First-principles data

compound, method, remark, log10 of the rate constant of the forward reaction in s⁻¹ at 200 °C, log10 of the rate constant of the forward reaction in s⁻¹ at 300 °C, log10 of the rate constant of the forward reaction in s⁻¹ at 400 °C, "300 °C reverse rate constant per site at unit coverages, log10(k/s⁻¹)", log10 of the probability of reaction per surface impingement from the gas at 300 °C
bond scission of adsorbed CH₃CH₂OH that gives CH₃CHOH* and H* on ruthenium (0001), harmonic transition-state theory on optB88-vdW//rev-vdW-DF2, the same calculation in rev-vdW-DF2 missed its lab check on barriers, 5.6, 6.8, 7.6, 6.1, -2.2